Computed values

crystal & case & functional & ΔS(298 K, 1 bar) relative to separated reactants [J/(mol K)] & Al···C separation in the additional bonding contact between the reactants [angstrom] & Al–C Mayer BO (additional inter-reactant bond) & sum of Hirshfeld charges on the atoms of the first reactant [e] & net unpaired spin population on the atoms from the first reactant \\
\hline
reactant complex (RC) for the abstraction Al(CH3)3(g) + CF3(g) → Al(CH2)(CH3)2(g) + CHF3(g) & doublet state & ωB97X-D3(BJ) & -144.2 & 2.62 & 0.16 & -0.16 & 0.14 \\